Relaxed structures from a DFT study of a Si vacancy near the interface of HfO2/SiO2 on Si(110)

They can include metastable forms and reference structures, such as a clean host or a free molecule. Learned potentials proposed many of the starting structures, and made any amorphous part.

A periodic cell (H8Hf68O260Si243, charge -2), relaxed in HSE06:
579
Lattice="10.8885 11.549 0 -10.8885 11.549 0 -0.6497 0.8591 35.8661" pbc="T T T"
Si 2.589 5.868 0.146
Si 2.426 17.414 0.21
Si -4.069 7.97 0.336
Si 6.75 8.018 0.255
Si -8.32 9.873 0.285
Si 2.577 9.856 0.277
Si -2.861 17.569 0.281
Si 1.198 19.469 0.349
Si -2.745 6.001 0.393
Si 1.277 7.856 0.374
Si -2.882 10.035 0.413
Si 7.96 10.062 0.353
Si -4.103 15.519 0.362
Si 6.845 15.542 0.434
Si -2.748 13.622 0.523
Si -8.25 13.706 0.517
Si 2.647 13.697 0.518
Si 1.239 4.022 0.63
Si -9.608 11.801 0.608
Si 1.283 11.786 0.578
Si -4.325 11.926 0.551
Si 6.61 11.979 0.603
Si 8.238 13.664 0.632
Si 1.151 15.493 0.574
Si 3.855 5.985 2.122
Si 5.297 7.868 2.124
Si 3.966 17.524 2.106
Si -5.534 7.913 2.212
Si -6.954 9.803 2.24
Si 3.926 9.797 2.241
Si -5.548 15.692 2.237
Si -1.43 9.805 2.33
Si 5.391 15.63 2.315
Si -1.556 17.542 2.282
Si -0.162 19.478 2.3
Si -1.543 21.424 2.295
Si -1.383 5.999 2.367
Si 0.057 7.886 2.433
Si -5.675 11.771 2.409
Si 5.215 11.76 2.42
Si -1.443 13.66 2.437
Si 3.977 13.738 2.425
Si -6.906 13.755 2.413
Si -0.1 0.198 2.482
Si -1.269 2.232 2.527
Si -0.095 11.744 2.46
Si -0.189 15.621 2.456
Si 0.118 4.191 2.657
Si 6.554 7.881 4.126
Si 2.605 17.544 4.121
Si -2.808 6.003 4.238
Si -4.218 7.891 4.183
Si -8.299 9.794 4.203
Si -2.848 9.813 4.218
Si 2.561 9.797 4.201
Si 7.968 9.786 4.212
Si -4.216 11.729 4.245
Si 6.681 11.754 4.249
Si -4.286 15.636 4.213
Si -2.918 17.548 4.201
Si 1.203 19.446 4.214
Si -9.613 11.736 4.321
Si 1.268 11.746 4.307
Si -8.31 13.701 4.305
Si -2.926 13.699 4.259
Si 2.552 13.72 4.286
Si 8.042 13.689 4.271
Si 6.713 15.639 4.254
Si 1.217 15.651 4.311
Si 1.482 7.724 4.377
Si 1.578 4.258 4.584
Si 3.329 5.877 5.712
Si 5.036 7.742 5.941
Si -5.788 15.701 6.043
Si -5.585 7.881 6.102
Si -0.101 7.932 6.124
Si -6.935 9.798 6.129
Si 3.939 9.815 6.101
Si 5.295 11.744 6.141
Si -0.172 11.754 6.149
Si 5.305 15.609 6.14
Si -1.554 17.54 6.119
Si 3.933 17.523 6.096
Si -0.16 19.438 6.14
Si -1.546 21.35 6.131
Si -1.489 2.14 6.194
Si -0.107 4.061 6.245
Si -1.459 6.002 6.163
Si -1.516 9.811 6.16
Si -5.582 11.722 6.152
Si 10.718 11.73 6.157
Si -6.92 13.648 6.169
Si -1.534 13.687 6.167
Si 3.949 13.684 6.163
Si -0.18 15.626 6.209
Si 6.462 7.823 7.892
Si 2.511 5.949 7.985
Si -2.876 5.98 8.038
Si -4.263 7.883 8.035
Si 7.891 9.748 8.001
Si 2.575 9.818 8.04
Si -9.67 11.733 8.026
Si 1.221 11.743 8.016
Si -4.356 15.627 7.962
Si -2.964 17.528 7.997
Si 1.219 19.446 8.047
Si 1.2 7.907 8.071
Si -8.31 9.814 8.055
Si -2.91 9.811 8.067
Si -4.253 11.745 8.071
Si 6.631 11.747 8.057
Si -8.324 13.671 8.066
Si -2.945 13.712 8.063
Si 2.567 13.682 8.068
Si 8.006 13.671 8.105
Si 1.2 15.601 8.125
Si 6.652 15.601 8.065
Si 2.575 17.511 8.055
Si 1.181 4.032 8.199
Si -0.215 11.741 9.843
Si -0.231 23.246 9.841
Si -1.477 5.993 9.915
Si -5.645 7.88 9.945
Si 5.211 7.87 9.894
Si -1.523 17.541 9.861
Si -0.171 19.452 9.938
Si -1.596 21.331 9.919
Si -1.502 2.105 10.023
Si 3.872 5.923 9.952
Si -0.15 7.922 9.976
Si -6.986 9.818 10.019
Si -1.544 9.817 9.976
Si 3.891 9.822 10.005
Si 5.252 11.746 9.961
Si -5.636 11.751 9.971
Si -7.015 13.678 10.014
Si -1.524 13.684 9.974
Si 3.884 13.685 10.015
Si -5.613 15.579 9.954
Si -0.193 15.625 10.041
Si 5.302 15.574 9.995
Si 3.908 17.477 10.021
Si -0.188 4.052 10.105
Si 6.665 7.867 11.73
Si -9.8 11.712 11.727
Si 1.098 11.735 11.729
Si -2.814 5.994 11.795
Si -4.197 7.875 11.777
Si -4.238 11.766 11.845
Si 6.642 11.758 11.84
Si -8.546 13.701 11.837
Si 2.351 13.717 11.838
Si -4.068 15.569 11.76
Si 6.842 15.567 11.797
Si -2.832 17.542 11.764
Si 1.214 19.405 11.849
Si 2.529 5.93 11.94
Si 1.23 7.86 11.873
Si -8.395 9.83 11.942
Si -2.873 9.825 11.927
Si 2.497 9.842 11.941
Si 8 9.808 11.9
Si -2.808 13.61 11.95
Si 8.079 13.592 11.974
Si 2.525 17.483 11.969
Si 1.018 4.059 12.135
Si 1.005 15.616 12.097
Si -5.54 15.639 13.495
Si 5.356 15.646 13.517
Si 5.355 8 13.639
Si -5.758 11.972 13.592
Si 5.127 11.974 13.592
Si -7.077 13.878 13.582
Si 3.817 13.889 13.587
Si -5.527 8.003 13.666
Si -6.822 9.912 13.715
Si 4.066 9.915 13.717
Si -0.156 11.706 13.677
Si -0.162 23.246 13.676
Si -1.62 5.984 13.795
Si 4.051 5.995 13.758
Si -0.092 7.774 13.772
Si -1.419 9.678 13.819
Si -1.636 17.534 13.766
Si 4.05 17.549 13.783
Si -0.108 19.323 13.753
Si -1.434 21.224 13.799
Si -1.689 1.889 14.092
Si -0.456 3.979 14.136
Si -1.691 13.444 14.077
Si -0.469 15.534 14.116
O -9.692 11.842 14.66
O 1.199 11.858 14.662
H 5.841 12.218 14.847
H -2.599 6.194 14.898
O 6.323 8.334 14.931
H -5.061 12.201 14.86
H -2.618 17.742 14.868
O -4.573 8.339 14.966
O -7.611 14.322 15.117
O 3.279 14.327 15.122
O 0.805 7.795 15.188
O -5.273 15.502 15.169
O 5.618 15.507 15.189
O 0.791 19.347 15.167
O -2.169 20.878 15.247
O 3.49 5.47 15.257
O -2.161 9.327 15.263
O -7.074 9.702 15.347
O 3.825 9.688 15.35
O 3.492 17.022 15.281
O -2.654 13.02 15.383
O 8.233 13.015 15.395
O 0.211 15.772 15.636
O 0.224 4.213 15.655
Si -6.795 15.581 15.812
Si 4.094 15.581 15.828
Si -3.634 9.227 15.92
Si 7.246 9.221 15.903
O -4.047 10.788 16.121
O 6.831 10.781 16.115
Si -9.668 11.522 16.226
Si 1.233 11.528 16.226
O 0.407 10.147 16.383
O 0.393 21.692 16.382
Si 0.887 20.162 16.544
Si 0.898 8.617 16.559
Si -3.275 12.136 16.611
Si 7.605 12.126 16.614
Si -7.481 9.894 16.871
Si 3.42 9.897 16.872
O -8.228 11.332 16.921
O 2.678 11.339 16.909
O -10.401 12.689 17.008
O 0.501 12.687 17.016
Si -0.152 4.489 17.185
O 2.392 8.673 17.182
Si -0.159 16.039 17.17
O 2.381 20.213 17.166
O -3.711 8.491 17.345
O 7.163 8.48 17.326
O -1.516 16.917 17.346
O -1.506 5.373 17.356
O -6.853 15.479 17.409
O 4.037 15.47 17.422
O -4.352 12.972 17.517
O 6.531 12.962 17.525
O 8.774 11.646 17.635
O -2.106 11.662 17.635
O -0.069 8.024 17.682
O -0.077 19.564 17.668
O -0.482 3.159 18.036
O 1.033 5.247 17.991
O -0.482 14.707 18.023
O 1.024 16.797 17.978
O -6.399 9.901 18.078
O 4.498 9.911 18.083
Si 0.471 1.923 18.39
Si 0.473 13.478 18.394
O -3.845 5.888 18.648
O -3.853 17.433 18.641
Si -2.256 5.754 18.708
Si -2.264 17.3 18.7
O -8.961 13.86 18.998
O 1.927 13.868 19.006
Si -4.371 13.357 19.095
Si 6.515 13.354 19.102
O -1.923 18.876 19.15
O -1.915 7.329 19.163
Hf -4.038 7.944 19.169
Si -0.416 8.002 19.233
Hf -4.045 19.49 19.156
Si -0.422 19.545 19.22
O -3.586 14.723 19.337
O 7.299 14.722 19.34
Hf -7.241 15.265 19.32
Hf 3.648 15.266 19.332
Hf -1.767 11.14 19.482
Hf 9.118 11.133 19.481
O -0.108 1.01 19.635
Si 1.233 5.537 19.59
Si -6.672 9.486 19.639
Si 4.214 9.488 19.64
O -0.108 12.567 19.639
Si 1.227 17.082 19.579
O -6.117 7.913 19.669
O 4.766 7.913 19.662
O -5.879 13.611 19.737
O 5.01 13.608 19.748
O 2.818 5.564 19.817
O 2.811 17.109 19.809
O -3.17 9.631 19.871
O 7.709 9.627 19.863
O 0.575 6.978 19.984
O -0.516 9.44 19.967
O -3.622 12.172 19.961
O 7.267 12.17 19.966
O 0.569 18.524 19.972
O -0.522 20.982 19.959
O -1.903 4.989 20.09
O -8.156 9.802 20.134
O 2.729 9.806 20.133
O -1.908 16.542 20.085
O 0.563 4.369 20.476
O 0.555 15.919 20.47
O -5.882 16.335 20.492
O 5.008 16.343 20.5
Hf -3.904 4.559 20.721
O -5.651 10.143 20.702
O 5.23 10.138 20.712
Hf -3.907 16.107 20.717
O -4.194 6.728 21.015
O -4.203 18.275 21.009
Hf -9.28 13.013 21.061
Hf 1.61 13.016 21.066
O -7.891 14.496 21.114
O 2.999 14.498 21.125
Hf 4.484 6.647 21.412
Hf 4.492 18.201 21.423
O -1.856 11.296 21.524
O 9.03 11.285 21.524
Hf -3.976 10.77 21.584
Hf 6.908 10.764 21.584
O -7.72 12.032 21.789
O 3.17 12.034 21.796
Hf -0.8 4.663 21.923
Hf -0.803 16.228 21.92
O 3.087 7.971 22.022
O -10.17 11.2 21.983
O 0.72 11.204 21.986
Hf -6.303 13.654 21.966
Hf 4.587 13.654 21.977
O 3.09 19.522 22.026
O -1.347 7.462 22.103
Hf -8.406 10 22.141
Hf 2.484 10.001 22.142
O -4.506 14.617 22.058
O 6.384 14.617 22.061
O -1.352 18.994 22.101
Hf -0.899 9.445 22.229
Hf -0.903 20.981 22.224
O -2.819 5.034 22.518
O -2.827 16.582 22.517
O -3.103 9.22 22.587
O -5.234 12.009 22.62
O 5.657 12.005 22.623
O -3.104 20.759 22.58
O -1.445 2.884 22.699
O -1.442 14.448 22.701
O 1.011 2.157 22.816
O 3.396 5.582 22.789
Hf -3.157 7.132 22.809
O 1.014 13.709 22.821
O 3.399 17.135 22.794
Hf -3.166 18.675 22.808
O 0.946 8.788 22.942
O 0.943 20.331 22.936
O 0.512 5.557 22.984
O 0.519 17.106 22.982
O -5.284 7.406 23.106
O 5.599 7.4 23.104
Hf -0.752 12.44 23.237
Hf 10.136 12.428 23.234
Hf 1.778 6.981 23.448
Hf 1.781 18.53 23.45
O -7.133 14.442 23.71
O 3.753 14.45 23.717
Hf -3.318 14.465 23.748
O -7.108 10.021 23.761
O 3.782 10.018 23.764
Hf 7.572 14.456 23.75
O -1.098 10.506 23.889
O -2.657 12.542 23.877
O 8.233 12.532 23.885
O -1.102 22.041 23.885
O -4.913 16.233 24.455
O 5.972 16.236 24.455
Hf -6.878 16.392 24.529
Hf 4.009 16.396 24.535
Hf -6.013 8.495 24.629
Hf 4.875 8.489 24.628
O -4.611 10.126 24.631
O 6.279 10.12 24.629
Hf -5.923 11.681 24.573
Hf 4.969 11.674 24.577
O -2.559 6.716 24.748
Hf -8.979 13.845 24.733
Hf 1.912 13.851 24.739
O 3.331 7.109 24.828
O -4.836 13.42 24.803
O 6.047 13.42 24.798
O -2.561 18.265 24.75
O 3.332 18.662 24.832
O -10.69 12.697 25.004
O 0.198 12.709 25.008
O 2.091 4.276 25.263
O -7.759 12.328 25.253
O 3.134 12.332 25.256
O 2.09 15.831 25.271
O 0.694 6.802 25.357
Hf -2.616 10.535 25.41
Hf 8.275 10.53 25.41
O 0.692 18.349 25.36
O -2.947 3.521 25.647
O -2.942 15.07 25.647
Hf -3.744 5.449 26.016
O -5.027 7.088 26.002
O -1.215 9.188 25.977
Hf -3.744 16.993 26.02
O -5.028 18.634 26.003
O -1.206 20.738 25.985
Hf -1.088 7.317 26.114
Hf -1.089 18.866 26.116
O -1.984 12.019 26.465
O 8.906 12.009 26.47
O -6.385 9.229 26.6
O 4.502 9.227 26.602
O -5.643 11.805 26.632
O 5.253 11.807 26.637
O 3.898 5.411 26.653
Hf -4.446 13.891 26.748
Hf 6.429 13.903 26.743
O 3.894 16.967 26.661
Hf 1.759 5.675 26.804
Hf 1.758 17.23 26.813
O -9.286 13.601 26.882
O 1.605 13.605 26.887
O -3.529 9.868 27.08
O 7.356 9.852 27.074
Hf -10.979 12.07 27.05
Hf -0.093 12.079 27.051
O -6.476 14.112 27.21
O 4.404 14.122 27.214
O -2.304 6.133 27.322
O -2.301 17.678 27.326
O -9.153 10.836 27.378
O 1.735 10.843 27.37
Hf -7.637 12.353 27.416
Hf 3.254 12.355 27.415
O -4.654 15.818 27.416
O 6.224 15.832 27.41
Hf -6.427 7.338 27.472
Hf 4.459 7.334 27.472
O 0.151 4.682 27.566
O 2.446 7.539 27.61
O 0.153 16.228 27.579
O 2.448 19.095 27.614
Hf -5.178 10.213 27.922
Hf 5.713 10.202 27.925
O -0.128 7.428 27.976
O -0.122 18.968 27.976
Hf 1.12 9.048 28.27
Hf 1.118 20.591 28.282
Hf -6.486 15.731 28.439
O -0.422 1.764 28.473
O 2.465 4.55 28.469
O -0.495 10.458 28.485
O -4.044 13.155 28.504
O 6.829 13.208 28.511
O -0.423 13.323 28.473
Hf 4.405 15.741 28.451
O 2.466 16.106 28.48
O -0.493 22.008 28.493
Hf 1.038 3.05 28.707
Hf 1.041 14.602 28.715
O -5.533 8.506 28.936
O 5.357 8.496 28.94
Hf -1.117 5.687 28.988
O -6.603 11.439 29.013
O 4.291 11.439 29.011
Hf -1.116 17.228 28.992
O -5.985 17.608 29.035
O 4.91 17.619 29.042
O -8.253 13.383 29.261
O 2.637 13.383 29.265
O 8.033 11.301 29.637
O -2.624 4.617 29.718
O -2.824 11.287 29.686
O -2.623 16.17 29.734
Si -1.392 22.198 29.841
Si -1.349 10.657 29.862
Si -3.565 12.697 29.967
Si 7.314 12.715 29.958
O 0.196 4.361 30.116
O 1.756 8.99 30.064
O 0.201 15.904 30.14
O 1.74 20.505 30.084
O -6.205 14.838 30.329
O -1.704 20.732 30.336
O -1.605 9.203 30.417
O 4.669 14.853 30.355
O -1.181 6.757 30.64
Hf -6.781 12.691 30.603
Hf 4.108 12.689 30.597
O -2.553 13.744 30.631
O 8.344 13.741 30.626
O -1.161 18.312 30.638
Hf -5.511 7.24 30.653
Hf 5.359 7.209 30.656
O -0.438 11.532 30.855
O -4.856 12.447 30.893
O 6.033 12.462 30.896
O -0.514 23.044 30.887
Si -2.701 3.743 31.066
O -3.658 7.625 31.06
Si -2.71 15.291 31.079
O -3.67 19.102 31.067
Si -2.109 19.465 31.226
Si -2.088 7.928 31.259
O -6.892 8.407 31.369
O 3.983 8.381 31.367
Si 2.391 8.489 31.488
Si 2.404 20.037 31.505
O 0.435 2.318 31.582
O 0.443 13.881 31.642
Si 0.068 3.903 31.688
Si 0.064 15.461 31.716
Si -5.693 15.581 31.739
Si 5.211 15.609 31.748
O -6.056 17.127 31.709
O 4.867 17.16 31.713
O 1.755 7.052 31.858
O -4.094 15.453 31.878
O 6.809 15.459 31.869
O 1.818 18.59 31.92
O -1.48 4.087 32.093
O -7.579 11.767 32.126
O 3.32 11.773 32.127
Si -11.111 12.47 32.127
Si -0.197 12.461 32.139
O -1.49 15.637 32.108
O 1.136 4.654 32.623
O 2.015 9.518 32.657
O 1.117 16.22 32.667
O 2.005 21.067 32.665
O -1.866 8.308 32.81
O -6.441 14.626 32.832
O -1.868 19.898 32.76
O -1.576 12.655 32.948
O 4.481 14.699 32.884
O 9.317 12.741 32.964
Si -8.601 11.032 33.148
O -10.011 11.799 33.072
O 0.895 11.792 33.093
Si 1.308 6.194 33.153
Si 2.308 11.025 33.153
Si 1.304 17.755 33.199
O -0.164 6.58 33.657
O -0.17 18.179 33.657
Si -1.257 7.648 34.14
Si -1.285 19.242 34.099
O 2.334 6.42 34.382
Si -1.861 12.71 34.538
Si -6.484 14.587 34.476
Si 4.456 14.668 34.521
O 2.283 17.976 34.485
Si 9.034 12.756 34.554
O -8.15 10.947 34.706
O 2.769 10.948 34.705
O -2.422 6.863 34.931
H 5.251 8.864 34.892
O 8.239 11.391 34.922
O -2.69 14.044 34.937
O -5.711 15.94 34.933
O -2.444 18.453 34.886
H -5.58 8.756 34.981
O -2.615 11.337 34.963
O -5.787 13.22 35.013
O 8.254 14.101 35.021
O -8.02 14.593 34.967
O 2.915 14.66 35.002
O 5.226 16.02 34.998
O -0.586 20.386 34.999
O -0.562 8.773 35.063
O 5.177 13.323 35.068
O -0.411 1.257 35.229
O -0.422 12.853 35.215
H -0.418 16.179 35.281
H -0.488 4.671 35.484
